tetragonal Fe₈Co₇B₂ (space group P4/mbm, #127) | r²SCAN | density: 7.98 g/cm3 | energy above the convex hull of competing phases: 117 meV per atom | cohesive energy (E_coh): 4.98 eV/atom | electronic density of states at the Fermi level N(EF): 0.40 per eV per atom
orthorhombic Pt₄InSn (space group Pmc2₁, #26) | r²SCAN | density: 16.58 g/cm3 | cohesive energy (E_coh): 5.15 eV/atom | electronic density of states at the Fermi level N(EF): 0.31 per eV per atom
orthorhombic DyScRu₄Si₂C₂ (space group Amm2, #38) | r²SCAN | density: 8.10 g/cm3 | electronic density of states at the Fermi level N(EF): 0.348 per eV per atom
tetragonal BeGa₅SiBAs₈ (space group P4̄2m, #111) | r²SCAN | density: 5.05 g/cm3 | energy above the convex hull of competing phases: 64 meV per atom | cohesive energy (E_coh): 3.55 eV/atom